DFT results

| Compound | Space group | System | Theory | Heat of solution of Hg on Nb's site [eV] | Heat of solution of Hg on Nb's site at saturation [eV] | Change of volume by one atom of Hg on Nb's site [Å³] |
|---|---|---|---|---|---|---|
| alpha-niobium hemicarbide | Pnma | dilute solid solution of mercury | DFT-LDA | 3.10 | 3.10 | 2.4 |